Cl_O in low-density a-InGaZnO4 (5.53 g/cm³), site mean, EF set to the CBM, μ values = ½E(Cl2) and ½E(O2) by HSE06 (remark: a learned potential made the glass; not checked against measurements; some of its traps are shallow in r2SCAN, and may ionise in a larger cell) → energy required to form the defect in charge state -1 2.29 eV
an isolated pair of neutral Nb and Xe atoms, lowest electronic state found, spin-unrestricted by scalar-relativistic r2SCAN → Nα − Nβ at R = 2.4 Å 5, Nα − Nβ at R = 2.6 Å 5, Nα − Nβ at R = 2.8 Å 5, Nα − Nβ at R = 3 Å 5
an O vacancy with added NH near the interface of amorphous SiO2 on amorphous InGaZnO4 (model 2), 1.3 Å into the amorphous InGaZnO4 from interface 2 by TASK (remark: one site in one model; a metastable level in HSE06; the glass itself may hold the carrier; includes a wider rearrangement of the stack; its depth differs with its charge; the same calculation in HSE06 missed its lab check) → (+2/+1) charge transition level above the VBM of amorphous InGaZnO4 0.47 eV
4H-SiC (P63mc) with B on 1.56% of the C sites (7.6×10²⁰ cm⁻³), periodic array of neutral dopants, site beside 4 Si (quasi-cubic), at the undoped r2SCAN lattice, site symmetry 3m by r2SCAN (remark: not checked against measurements; another form is close in energy, and other methods may prefer it) → c-axis lattice strain upon cell relaxation 0.182 %, relative change in lattice parameter perpendicular to c at zero stress 0.093 %, (Δa/a)/N_dopant 1.62 Å³, calculated shift in band-gap energy when only the dopants' lattice strain is included -0.004 eV
gas-phase reaction Ge(SMe)4 → Ge(SMe)3 + SMe by r2SCAN-D4//PBE0-D3(BJ) (remark: not checked against measurements) → bond dissociation energy at 298 K (as an enthalpy) 282.4 kJ/mol
reaction Rh(cod)(Cp)* + O* → Rh(cyclo[CCHCHCHCH])(cod)* + OH* on Rh(111) precovered with 5.1 O per nm², 1.57 nm² cell, cod: 1,5-cyclooctadiene by rev-vdW-DF2 (remark: the barrier may be too high, as the path starts above the reactants' lowest state; a lower path, on which other bonds change too, may exist) → d(C–H) at the transition state for the bond being cleaved 1.37 Å, H–O distance in the transition state, forming bond 1.33 Å, abs(ν_imag) at the TS, rigid slab 1316 1/cm, total net Bader charge of the adsorbed species in the TS geometry -0.24 e, ΔZPE‡ (forward) -0.11 eV
clean W(110) vs. a-Si3N4 bearing 4.3 NH2/nm² and 4.3 NH/nm², initial uptake of TaCl5 after the inhibitor (dimethylamino)trimethylsilane (100 Pa; a full layer wherever it stays), 10 Pa precursor partial pressure by transition-state theory on rev-vdW-DF2//r2SCAN+rVV10 (no better than guessing on published processes) (remark: this method missed its lab check on sticking probabilities; first steps on ideal surfaces, not a film's selectivity; one patch of a glass that a learned potential made; the slab has a lower form; this approach missed its lab check on selectivity; uptake on W(110) is rough) → lg of the substrate-to-substrate uptake rate ratio, W(110) divided by Si3N4, T = 250 °C -2.5, lg of the substrate-to-substrate uptake rate ratio, W(110) divided by Si3N4, T = 400 °C -2.9, lg of the substrate-to-substrate uptake rate ratio, W(110) divided by Si3N4, T = 550 °C -2.7
gas-phase oxidative addition of NH3 to MoI4 to form MoH(NH2)I4 by PW6B95-D3(BJ)//ωB97X-D3(BJ) (remark: the same calculation in ωB97M-V missed its lab check on activation energies) → ΔH‡(298 K) relative to separated reactants on the triplet surface 176.7 kJ/mol